regular Si-Si bond near the interface of SiO2 on Si(001) under 1.5% biaxial compression, 1.6 Å inside Si, measured from interface 1, 1 O + 3 Si bonded | r2SCAN (remark: one site in one model; shallow levels aren't counted) | stable charge state throughout the Si band gap: 0.00 e
wurtzite GaN with Lu on 16.7% of the cation sites, (0001) film at -1% biaxial strain, one quasi-random Ga40Lu8N48 cell, lowest unconstrained path found for polarization reversal in 48 formula units | r2SCAN+rVV10 (remark: not checked against measurements) | polarization switching barrier: 104.3 meV per formula unit
aluminum(III) oxide (Al2O3) [#167], corundum lattice, loaded perpendicular to (0001) at constant lateral cell dimensions | r2SCAN | min. phonon freq. (12% tensile strain, small-supercell q-points, excl. Γ acoustic modes, imaginary if < 0): 4.78 THz
gas-phase reaction PH2(NMe2) → PH2 + NMe2 | PBE0-D3(BJ) (remark: not checked against measurements) | DH_298 (bond dissociation enthalpy): 265.1 kJ mol⁻¹ | molar reaction entropy Δ_rS_m at 298 K and 1 bar: 171 J/(mol K)
gas-phase reaction V(vinyl)4 → V(vinyl)3 + vinyl | CCSD(T)//PBE0-D3(BJ) (remark: not checked against measurements) | DH_298 (bond dissociation enthalpy): 217.1 kJ mol⁻¹
nickel monoaluminide (NiAl) [#221], Cu in solid solution, chemical potentials bounded by the elemental phases or spontaneous vacancy formation, competing compounds not considered | optB86b-vdW on r2SCAN geometries (remark: the same calculation in r2SCAN missed its lab check) | equilibrium Ea for Al-vacancy-assisted diffusion from the ground-state site, Ni-rich: 2.97 eV | activation energy for Al-vacancy-mediated diffusion at equilibrium under Al-rich conditions, referenced to the most stable site: 5.16 eV
Sn-substituted NbSi2(10-12) (Si-terminated, one Si → Sn, site depth 0.4 Å) | rev-vdW-DF2 (remark: this method missed its lab check on pure metals) | E_sub (Sn replacing Si, solid α-Sn and solid Si references): -0.24 eV | segregation energy relative to the equivalent site 4.1 Å below the surface (negative if this site is favored): -1.70 eV
indium monophosphide (InP), Sb incorporated on the In sublattice (Sb_In), +1 charge state with 1 unpaired e⁻, excluding scattering by free carriers | HSE06 (partly with r2SCAN force constants) + T-matrix and Boltzmann transport (remark: the same calculation in r2SCAN missed its lab check on dopants that give free carriers; the defect's scattering is probably a little low; leaves out scattering by the defect's spin or reorientation; from a small supercell, whose images affect the defect strongly) | threshold defect concentration (10% decrease in lattice thermal conductivity κ_lat, 300 K): 5.8e+17 cm^-3 | threshold defect concentration (50% decrease in lattice thermal conductivity κ_lat, 300 K): 2e+19 cm^-3
c-[C(CH(CH3)2)CHCHC(CH3)(O)CHCH]* → c-[C(C(CH3)2)CHCHC(CH3)(O)CHCH]* + H* on Ru(10-11) | RPBE//rev-vdW-DF2 (remark: not checked against measurements) | reaction energy relative to isolated adsorbed species, without coadsorbate interactions: -0.10 eV
monoclinic hafnium(IV) oxide [#14], La incorporated on the Hf sublattice (La_Hf), charge 0, spin 1/2, about C1 symmetry, nucleus: Hf with 7 O at 2.03 to 2.22 Å, 3.12 Å from the atom with the most spin | PBEsol on HSE06 geometries (remark: the isotropic part lacks core polarization) | A_iso(¹⁷⁷Hf): -6.70 MHz | b(¹⁷⁷Hf) in A∥ = a + 2b: -0.23 MHz
clean Cu(111) surface, bis(cyclopentadienyl)ruthenium adsorbed on a full inhibitor layer of aniline (bound by aniline → C6H6N* + ½ H2; 5.4 per nm²), less one molecule per cell,, cell footprint 1.48 nm² | transition-state theory on optB88-vdW//r2SCAN+rVV10 (remark: not checked against measurements; with estimated vibrations) | Arrhenius desorption activation energy of the intact molecule at 250 °C: 0.63 eV | log10 k_des (k_des in s⁻¹) for desorption of the intact molecule at 150 °C: 8.8 | log10 k_des (k_des in s⁻¹) for desorption of the intact molecule at 250 °C: 10.2 | log10 k_des (k_des in s⁻¹) for desorption of the intact molecule at 350 °C: 11.2
cyclo[C(CH2CH3)(SiI2)CHCHCHCH]* → EtCp* + SiI2* on Si-terminated CoSi2(111) | rev-vdW-DF2 (remark: not checked against measurements) | reaction energy relative to isolated adsorbed species, without coadsorbate interactions: -0.34 eV